## V₁₂IrPt₃ in Pmmm, orthorhombic
r2SCAN results
formation energy: -0.51 eV/atom

## NaLi₂PuCl₈ in P1̄, triclinic
r2SCAN+rVV10 results
electron density of states mass: 23 m_e
effective density of conduction states at 300 K: 2.8e+21 per cm³
distance to the next conduction band of its spin: 0.15 eV
distance to the conduction bottom of the other spin: 0.59 eV
hole mass: 11 m_e
hole density of states mass: 7.6 m_e